Computed values

DFT-LDA predicts that the Ba3Al2GeSi(100) surface (space group No. 44) (10.7 Å film) has a work function φ of 2.44 eV.
HSE06 hybrid DFT gives the MgTiAu4(110) surface (space group No. 123) (7.2 Å film) a work function φ of 4.49 eV.
DFT (PBEsol) gives the Ca3LaGe2(110) surface (space group No. 26) (4.2 Å film) a work function φ of 2.74 eV.
r2SCAN meta-GGA predicts that the MgYSc4(110) surface (space group No. 123) (9.4 Å film) has a work function φ of 2.97 eV.
HSE12 gives the Ta4FeZn(101) surface (space group No. 124) (7.8 Å film) a work function φ of 4.37 eV.
r2SCAN meta-GGA predicts that the Ti2CuAl(001) surface (space group No. 11) (7.5 Å film) has a work function φ of 4.12 eV.
DFT (PBEsol) predicts that the La3Cu(100) surface (space group No. 44) (9.0 Å film) has a work function φ of 2.92 eV.
DFT-LDA predicts that the (001) surface of LaCoGe2 (space group Cmcm) (6.3 Å film) has a work function φ of 3.95 eV.
DFT-LDA predicts that the Ru3RhAl4(110) surface (space group No. 123) (10.5 Å film) has a work function φ of 5.01 eV.
r2SCAN meta-GGA gives the (110) surface of Zr3RhN (space group Cmcm) (12.5 Å film) a work function φ of 3.29 eV.
r2SCAN meta-GGA gives a (110) film of Zr4FeAg (about 9 Å thick, with Ta for the outermost Zr) a work function φ of 3.74 eV.
HSE06 hybrid DFT predicts that a (100)-oriented slab of CaPdBi (about 11 Å thick (on the ordered crystal's own axes)) has a work function φ of 3.90 eV.